First-principles data

Compound  Space group  Method  Remark  net magnetic moment μ [Bohr magnetons per atom]
orthorhombic O<sub>6</sub>SrY<sub>4</sub>  Cmcm, no. 63  r²SCAN  -  0.0
Ti4N3  R-3m  r²SCAN  the magnetic order is undecided  0.1
monoclinic Be<sub>15</sub>S<sub>8</sub>Te<sub>8</sub>Zn  C2, no. 5  r2SCANh  -  0.0
cubic CrMo<sub>24</sub>W<sub>7</sub>  Fm-3m, no. 225  r²SCAN  -  0.0
V8GaC4  P63/mmc  r²SCAN  -  0.0
tetragonal GaGeRe  I4mm, no. 107  r²SCAN  -  0.0
orthorhombic ordered Sb<sub>2</sub>Te<sub>1.5</sub>S<sub>1.5</sub>  Pmc2<sub>1</sub>, no. 26  r2SCAN+rVV10  -  0.0
PrCuSe2  P21/c  r²SCAN  4f moments left out  0.0